Computed values

We ran r²SCAN+SOC on PuRh3 [Pm-3m] (+3.6% biaxial strain in the (111) plane) and found that its density of electronic states g(E) within roughly 0.2 eV on either side of the Fermi level is 2.686 states/eV per atom, its average band velocity magnitude at EF is 1.138 10⁵ m/s, its E_strain is 35.27 meV atom⁻¹ and its mean in-plane stress (negative in compression) is 9.213 GPa.

We ran HSE06 on Sr2HfTiSe6 [P4mm] (at 1 GPa) and found that its density of electronic states g(E) within roughly 0.2 eV on either side of the Fermi level is 0.069 states/eV per atom.

We ran r²SCAN on B2 ZrRh and found that its density of electronic states g(E) within roughly 0.2 eV on either side of the Fermi level is 0.897 states/eV per atom and its average band velocity magnitude at EF is 5.797 10⁵ m/s.

We ran MVS on TaMoSi3C5 [P3m1] and found that its density of electronic states g(E) within roughly 0.2 eV on either side of the Fermi level is 0.296 states/eV per atom.

When CrMoCN [P3m1] (+2% biaxial strain in the (0001) plane) is calculated with r²SCAN+rVV10, the density of electronic states g(E) within roughly 0.2 eV on either side of the Fermi level is 0.527 states/eV per atom, the average band velocity magnitude at EF is 3.854 10⁵ m/s, the E_strain is 15.48 meV atom⁻¹ and the mean in-plane stress (negative in compression) is 13.17 GPa.

We ran PBEsol on Nb3MoRu2 [P4/mmm] (-0.75% uniaxial strain along [001]) (remark: doubtful: the k-mesh, or the interpolation on it, may be too coarse) and found that its density of electronic states g(E) within roughly 0.2 eV on either side of the Fermi level is 0.775 states/eV per atom.

When FeCo3Ni3 [I4mm] is calculated with SCAN+rVV10, the density of electronic states g(E) within roughly 0.2 eV on either side of the Fermi level is 0.697 states/eV per atom, the DOS spin polarization near EF is -63.05 % and the highest spin moment of any atom is 2.800 Bohr magnetons.

We ran r²SCAN on Rh7Al [Fm-3m] (-2.25% biaxial strain in the (001) plane) and found that its density of electronic states g(E) within roughly 0.2 eV on either side of the Fermi level is 0.936 states/eV per atom, its E_strain is 19.30 meV atom⁻¹ and its mean in-plane stress (negative in compression) is -10.18 GPa.

We ran r²SCAN+D3(BJ) on Ca2Pd2Zn [Immm] (+5.4% shear strain between [010] and [100]) and found that its density of electronic states g(E) within roughly 0.2 eV on either side of the Fermi level is 0.392 states/eV per atom, its E_strain is 7.231 meV atom⁻¹ and its τ is 2.148 GPa.

When SnGe [C2/m] (+0.8% biaxial strain in the (001) plane) is calculated with vdW-DF2, the density of electronic states g(E) within roughly 0.2 eV on either side of the Fermi level is 0.047 states/eV per atom.

When Ga2S2Te [R-3m] is calculated with TM, the density of electronic states g(E) within roughly 0.2 eV on either side of the Fermi level is 0.230 states/eV per atom.

We ran OFR2 on Cs2AgPbBr5Cl [I4mm] and found that its density of electronic states g(E) within roughly 0.2 eV on either side of the Fermi level is 0.150 states/eV per atom.

We ran r²SCAN+D3(BJ) on Hf2VS2Se4 [P-3m1] (+1.6% uniaxial strain along [0001]) and found that its density of electronic states g(E) within roughly 0.2 eV on either side of the Fermi level is 0.232 states/eV per atom, its DOS spin polarization near EF is 78.08 %, its highest spin moment of any atom is 1.411 Bohr magnetons, its E_strain is 0.527 meV atom⁻¹ and its stress along the uniaxial loading direction (positive for tension) is 0.489 GPa.

When VGa [Cmcm] is calculated with vdW-DF3-opt2, the density of electronic states g(E) within roughly 0.2 eV on either side of the Fermi level is 0.589 states/eV per atom and the average band velocity magnitude at EF is 2.864 10⁵ m/s.

When AuPd2CuSn2 [P3m1] (+1% uniaxial strain along [1-100]) is calculated with AM05+SOC, the density of electronic states g(E) within roughly 0.2 eV on either side of the Fermi level is 0.326 states/eV per atom.

We ran BEEF-vdW on Ag4Au5Cu [P2/m] and found that its density of electronic states g(E) within roughly 0.2 eV on either side of the Fermi level is 0.254 states/eV per atom.